Simulation summary

[r2SCAN+rVV10] CsCdIn3 in I4mm, No. 107: volumetric mass density = 6.30 g/cm³, ΔE vs. competing phases = 58 meV atom⁻¹, energy of cohesion = 2.18 eV per atom, DOS at the Fermi level = 0.48 per eV per atom
[r²SCAN] PrP5 in P21/m, No. 11: volumetric mass density = 3.73 g/cm³, ΔE vs. competing phases = -29 meV atom⁻¹